r²SCAN gives Hf₅AgSn₃ (No. 193) a mean atomic volume of 21.0 Å³ per atom.
r²SCAN gives Ni₄IrPd₃ (No. 139) a mean atomic volume of 12.9 Å³ per atom.
r²SCAN predicts that Ag₅Zn₃ (No. 65) has a mean atomic volume of 16.0 Å³ per atom.
r²SCAN gives Y2Pd3Al9 (C2/c) a mean atomic volume of 17.0 Å³ per atom.
r²SCAN gives MoAl (No. 227) a mean atomic volume of 14.9 Å³ per atom.
r2SCAN+rVV10 predicts that Fr₃InAs₂ (No. 72) has a mean atomic volume of 41.6 Å³ per atom.
r²SCAN gives Mn₃CP (No. 63) a mean atomic volume of 11.0 Å³ per atom.
r²SCAN predicts that FePd₅ (No. 189) has a mean atomic volume of 14.6 Å³ per atom.
r²SCAN gives Ti₅Si₂As₂ (No. 64) a mean atomic volume of 15.7 Å³ per atom.
r²SCAN predicts that FeNi₃Ge (No. 15) has a mean atomic volume of 11.4 Å³ per atom.
r2SCAN+U+rVV10 predicts that Mn₃VI₈ (No. 166) has a mean atomic volume of 33.8 Å³ per atom.
r²SCAN predicts that RbK2CdH5 (I4/mcm) has a mean atomic volume of 19.4 Å³ per atom.
r²SCAN gives MgAu(SeO3)2 (C2/m) a mean atomic volume of 14.9 Å³ per atom.
r2SCAN+rVV10 gives YI₄ (No. 12) a mean atomic volume of 49.8 Å³ per atom.
r2SCAN+rVV10 gives K2SrNpS4 (P2/m) a mean atomic volume of 27.5 Å³ per atom.
r2SCAN+U+rVV10 predicts that BaAgMnCl₆ (No. 163) has a mean atomic volume of 25.7 Å³ per atom.
r2SCAN+rVV10 predicts that C16H11MnMoO9S2 (P-1) has a mean atomic volume of 11.8 Å³ per atom.
r²SCAN predicts that Y₆ZnSi₂ (No. 71) has a mean atomic volume of 25.9 Å³ per atom.
r²SCAN predicts that Ca₃RhGa₃ (No. 12) has a mean atomic volume of 23.4 Å³ per atom.
r²SCAN predicts that Mg₆Ir₂Zn (No. 136) has a mean atomic volume of 16.8 Å³ per atom.
r2SCAN+rVV10 predicts that AgPuTe₂ (No. 113) has a mean atomic volume of 30.6 Å³ per atom.
r²SCAN gives Ag₂CrV₂S₆ (No. 12) a mean atomic volume of 19.9 Å³ per atom.
r²SCAN predicts that CaAgZnIn (No. 216) has a mean atomic volume of 20.9 Å³ per atom.
r²SCAN gives VNi₃Pd₂ (No. 65) a mean atomic volume of 12.3 Å³ per atom.